SrSn3S4 (space group R3) | r²SCAN+rVV10 | magnetization M: 0.00 Bohr magnetons per atom
In3 Lu1 Na2 Te6 (space group P-3m1, no. 164) | r²SCAN+rVV10 | magnetization M: 0.00 Bohr magnetons per atom
Ge1 Si1 Ta1 (space group I4mm, no. 107) | r2SCAN meta-GGA | magnetization M: 0.00 Bohr magnetons per atom
MnSnN2 (space group Pna21) | r2SCAN meta-GGA | magnetization M: 0.00 Bohr magnetons per atom
Ga2 In2 Sn1 Te4 (space group C2, no. 5) | r²SCAN+rVV10 | magnetization M: 0.00 Bohr magnetons per atom
Ba4Sr4PbFe4Hf2O16Br6 (space group Pmna) | r²SCAN+U | magnetization M: 0.00 Bohr magnetons per atom
RbMo3Te3 (space group P63/m) | r2SCAN meta-GGA | magnetization M: 0.00 Bohr magnetons per atom
GdFeNi4 (space group Cmmm) | r2SCAN meta-GGA | magnetization M: 0.46 Bohr magnetons per atom; vs measured: GdFeNi4 (P6/mmm): saturation moment per atom = 0.542 μB
In4 S3 Se2 (space group C2/m, no. 12) | r²SCAN+rVV10 | magnetization M: 0.00 Bohr magnetons per atom
C1 Ca2 Pd6 (space group Fm-3m, no. 225) | r2SCAN meta-GGA | magnetization M: 0.00 Bohr magnetons per atom
half-Heusler NbRuSb (space group F-43m) | r2SCAN meta-GGA | magnetization M: 0.00 Bohr magnetons per atom
Zr2Ru6B (space group Fm-3m) | DFT (PBEsol) | magnetization M: 0.00 Bohr magnetons per atom